Simulation summary

LiCuIn2S4 [No. 82] was studied in r2SCAN's bands fitted to HSE06's (with spin-orbit coupling), where its HSE06+SOC band gap of the bands used equals 2.06 eV.
Within r2SCAN's bands fitted to HSE06's (with spin-orbit coupling), YHSe [P-6m2] is found to have a HSE06+SOC band gap of the bands used of 2.27 eV.
KY2CuS4 [No. 63] (temperature: 300, bands: hse06, carriers: holes, doping: 19) was studied in r2SCAN's bands fitted to HSE06's (with spin-orbit coupling), where its HSE06+SOC band gap of the bands used equals 2.00 eV.
Within r2SCAN's bands fitted to HSE06's (with spin-orbit coupling), rhombohedral beta-copper(I) thiocyanate (temperature: 300, bands: hse06, carriers: holes, doping: 19) is found to have a HSE06+SOC band gap of the bands used of 3.38 eV.